Simulation summary

Compound & System & Theory & Remark & Result \\
\hline
alpha-Al2O3 & H–Ca complex (H(i)–Ca(Al)), charge 0, atom: O with 3 Al at 1.79 to 1.91 Å and 1 Ca at 2.07 Å, 2.1 Å from the defect & PBEsol ΔSCF on r²SCAN geometries & such values missed their lab check & core-level O 1s binding-energy shift (relative to the perfect crystal) -0.70 eV \\
dissociation step *RhCl(CO)2 → *RhCl(CO) + *CO on B/Rh(211) with 10.3 B atoms per nm² already on the surface & slab cell with a surface area of 1.07 nm² & harmonic transition-state theory on rev-vdW-DF2 & this method missed its lab check on clean surfaces' barriers; it may split as it lands; may be too fast, as any rise to the separated fragments isn't counted & log10 of the forward rate constant in s⁻¹ (200 °C) 10.7; log10 of the forward rate constant in s⁻¹ (300 °C) 11.1; log10 of the forward rate constant in s⁻¹ (400 °C) 11.4 \\
Ge3≡Ge• dangling bond near the GeO2/Ge(001) interface & 0.9 Å into the Ge from interface 1, total charge 0, reaction: Ge-H + NH3 → Ge-NH2 + H2 & HISS & one path at one site in one model; a route with other bond changes is lower; an end point may not be fully relaxed; not checked against measurements & energy of the transition state relative to the neutral passivated site alone and NH3 in the gas 2.67 eV \\
AlN(10-10), with one NH2 on each top Al and one H on each top N & band of the Al-N stretch of NH2 bonded to Al (4 modes per cell) at the reacting site after the step N-H* + N-Hf(NH2)3* → (N)2Hf(NH2)2* + NH3 (earlier: HfCl4 binds at N-H and loses Cl as HCl, then NH3 replaces the grafted group's Cl with NH2, releasing HCl (three times)), 0.9 nm² cell & rev-vdW-DF2 & the product may have lower forms & harmonic wavenumber (intensity-weighted mean) 727 cm-1 \\